Calculated properties

compound, space group, system, functional, enthalpy of formation [eV atom⁻¹]
Sr2ZnO6Se, #19, -, DFT (r2SCAN), -1.98
V2Nb3Ge, #5, -, DFT (r2SCAN), -0.26
HfInBiSe, C2/c, -, r2SCAN+rVV10, -0.66
CdHgRh, #47, -, r2SCAN+rVV10, -0.12
V8Al2ScNa2KSi14O46, #1, -, r2SCAN+U+rVV10, -2.89
MoNbGaO7, #33, -, r2SCAN+rVV10, -2.35
NbO4SeF, #15, -, r2SCAN+rVV10, -2.07
La2Ni2Te5, P63/mmc, -, r2SCAN+rVV10, -0.80
In3Fe5O12, #194, -, r2SCAN+U, -1.75
MnAl3Ge, P-1, no spin, DFT (r2SCAN), 0.05
TaMo4C, I4/mmm, -, DFT (r2SCAN), -0.24
Pd5Fe2Hf, #139, -, DFT (r2SCAN), -0.45
Be3Te8SeO16F12, Pm, -, vdW-DF-cx, -1.73
Ga4ScN5, #156, ISPIN = 1, DFT (r2SCAN), -0.90
NiCoSnS4, P3m1, -, r2SCAN+rVV10, -0.43
CsBi5Co6O17, C2, -, r2SCAN+rVV10, -1.23
YAlSiO5, P21/c, -, DFT (r2SCAN), -3.43
MnZr3N5, Cm, -, DFT (r2SCAN), -1.38
Pd2CoO2, #164, -, DFT (r2SCAN), -0.72
PtCo7, #225, -, DFT (r2SCAN), -0.01
Mg4BAsSe4, Pca21, -, r2SCAN+rVV10, -1.12
WScAs3, #36, -, r2SCAN+rVV10, -0.46
PaRu3B, Pm-3m, -, DFT (r2SCAN), -0.63
CuGe3, #194, -, DFT (r2SCAN), 0.28